Simulation summary

Task: estimate the HSE06 ΔSCF on r²SCAN geometries result for an In atom (neighbours O at 2.07, 2.07, 2.13, 2.17 and 2.18 Å; nearest metal Ga at 3.14 Å; 2.66 Å from the defect) at interstitial H (charge +1; as a hydroxyl; nearest metals In at 2.7 Å, In at 2.7 Å, In at 2.8 Å, Ga at 3.0 Å and Ga at 3.4 Å) in amorphous In-Ga-O with In:Ga = 1:1 (remark: not checked against measurements; a learned potential made the glass; without the cell's charged background, about 0.2 eV higher per unit of positive charge).
Answer: core-level In 3d binding-energy shift (relative to its element's mean in the defect-free film) 0.35 eV

Task: estimate the LAK ΔSCF on r²SCAN geometries result for an In atom (neighbours O at 2.10, 2.15, 2.21 and 2.25 Å; H at 1.83 Å; nearest metal In at 3.53 Å; 1.83 Å from the defect) at an O vacancy holding two H (charge 0; as two H on metals; the missing O was bonded to 3 In; nearest metals In at 2.0 Å, In at 2.1 Å, In at 2.2 Å, In at 3.3 Å and Zn at 3.3 Å) in amorphous In-Zn oxide (In:Zn = 5:1) (remark: not checked against measurements; a learned potential made the glass).
Answer: core-level In 3d binding-energy shift (relative to its element's mean in the defect-free film) 0.08 eV

Task: estimate the LAK ΔSCF on r²SCAN geometries result for an In atom (with a share of the trapped electrons; neighbours O at 2.14, 2.23, 2.23 and 2.54 Å; nearest metal Ga at 2.80 Å; 1.75 Å from the defect) at an O vacancy with one H 2.1 Å away (charge -1; as H on metal; the missing O was bonded to 2 In and 1 Ga; the metals nearest to the vacant site are Ga at 1.5 Å, In at 1.7 Å, In at 2.3 Å, Ga at 3.8 Å and In at 3.9 Å) in amorphous In-Ga-Zn-O (In:Ga:Zn = 2:1:1) (remark: not checked against measurements; a learned potential made the glass; metals trap two of the electrons, and in HSE06 such forms are almost never as stable as charge +1; without the cell's charged background, about 0.2 eV higher per unit of positive charge).
Answer: core-level In 3d binding-energy shift (relative to its element's mean in the defect-free film) -0.16 eV

Task: estimate the LAK ΔSCF on r²SCAN geometries result for an In atom (with a share of the trapped electrons; neighbours O at 2.07, 2.11, 2.26 and 2.28 Å; nearest metal In at 3.14 Å; 1.95 Å from the defect) at an O vacancy (charge 0; the missing O was bonded to 4 In; nearest metals In at 2.0 Å, In at 2.2 Å, In at 2.5 Å, In at 2.5 Å and In at 3.4 Å) in amorphous In2O3 (remark: not checked against measurements; a learned potential made the glass; it may ionize in a larger cell).
Answer: core-level In 3d binding-energy shift (relative to its element's mean in the defect-free film) -0.71 eV

Q: What does r²SCAN ΔSCF give for a metal with a share of the trapped electrons at interstitial H (charge -1; with two electrons trapped on metals) in amorphous InGaZnO4 (cooled at 270 K/ps) (remark: not checked against measurements; a learned potential made the glass; without the cell's charged background, about 0.2 eV higher per unit of positive charge; some sites may ionize in a larger cell; some sites aren't minima in HSE06; some sites include a lasting rearrangement of the glass; most sites are probably less stable than at charge +1)?
A: The core-level In 3d binding-energy shift (relative to its element's mean in the defect-free film, mean over 38 sites where that is In) is -0.42 eV, the core-level In 3d binding-energy shift (relative to its element's mean in the defect-free film, lowest of 38 sites where that is In) is -0.85 eV, the core-level In 3d binding-energy shift (relative to its element's mean in the defect-free film, highest of 38 sites where that is In) is 0.08 eV and the core-level In 3d binding-energy shift (relative to its element's mean in the defect-free film, mean over the 18 sites where it's bonded to 4 O) is -0.46 eV.

Q: What does LAK ΔSCF on r²SCAN geometries give for an In atom (with a share of the trapped electrons; neighbours O at 2.11, 2.17, 2.20, 2.27 and 2.34 Å; nearest metal In at 2.87 Å; 2.09 Å from the defect) at an O vacancy (charge 0; the missing O was bonded to 3 In; nearest metals In at 1.7 Å, In at 2.1 Å, In at 3.4 Å, In at 3.6 Å and In at 3.8 Å) in amorphous In-Zn-O with In:Zn = 2:1 (remark: not checked against measurements; a learned potential made the glass; it may ionize in a larger cell)?
A: The core-level In 3d binding-energy shift (relative to its element's mean in the defect-free film) is -0.68 eV.

Q: What does HSE06 ΔSCF on r²SCAN geometries give for an In atom (with a share of the trapped electrons; neighbours O at 2.13, 2.19, 2.30, 2.35 and 2.58 Å; nearest metal In at 3.20 Å; 2.01 Å from the defect) at an O vacancy (charge 0; the missing O was bonded to 4 In; nearest metals In at 1.8 Å, In at 2.0 Å, In at 2.4 Å, In at 2.7 Å and In at 3.9 Å) in amorphous In-Ga-Zn-O (In:Ga:Zn = 10:1:1) (remark: not checked against measurements; a learned potential made the glass)?
A: The core-level In 3d binding-energy shift (relative to its element's mean in the defect-free film) is 0.05 eV.

Q: What does r²SCAN ΔSCF give for an In atom (neighbours O at 2.10, 2.21, 2.23, 2.35 and 2.40 Å; H at 1.81 Å; nearest metal Zn at 2.95 Å; 1.81 Å from the defect) at an O vacancy with one H 2.2 Å away (charge -1; as H on metal; the missing O was bonded to 2 In and 1 Zn; the metals nearest to the vacant site are In at 1.6 Å, Zn at 1.7 Å, In at 2.4 Å, Ga at 3.3 Å and In at 3.5 Å) in amorphous In-Ga-Zn-O (In:Ga:Zn = 3:1:1) (remark: not checked against measurements; a learned potential made the glass; it may ionize in a larger cell; metals trap two of the electrons, and in HSE06 such forms are almost never as stable as charge +1; without the cell's charged background, about 0.2 eV higher per unit of positive charge)?
A: The core-level In 3d binding-energy shift (relative to its element's mean in the defect-free film) is -0.14 eV.

Task: estimate the HSE06 ΔSCF on r²SCAN geometries result for an In atom (with a share of the trapped electrons; neighbours O at 2.14, 2.18, 2.19, 2.19 and 2.38 Å; nearest metal In at 2.79 Å; 2.05 Å from the defect) at an O vacancy (charge 0; the missing O was bonded to 4 In; nearest metals In at 2.0 Å, In at 2.1 Å, In at 2.5 Å, In at 2.7 Å and Ga at 3.4 Å) in amorphous In-Ga-Zn oxide (In:Ga:Zn = 4:1:1) (remark: not checked against measurements; a learned potential made the glass).
Answer: core-level In 3d binding-energy shift (relative to its element's mean in the defect-free film) -0.26 eV

Q: What does LAK ΔSCF on r²SCAN geometries give for an In atom (with a share of the trapped electrons; neighbours O at 2.18, 2.25, 2.25, 2.37 and 2.42 Å; nearest metal Ga at 2.65 Å; 5.7 Å from the defect) at interstitial H (charge -1; as a hydroxyl; nearest metals Ga at 2.3 Å, Ga at 2.4 Å, In at 2.7 Å, In at 2.8 Å and In at 3.0 Å) in amorphous In-Ga-Zn-O (In:Ga:Zn = 2:3:1) (remark: not checked against measurements; a learned potential made the glass; metals trap two of the electrons, and in HSE06 such forms are almost never as stable as charge +1; includes a lasting rearrangement of the glass; without the cell's charged background, about 0.2 eV higher per unit of positive charge)?
A: The core-level In 3d binding-energy shift (relative to its element's mean in the defect-free film) is -0.02 eV.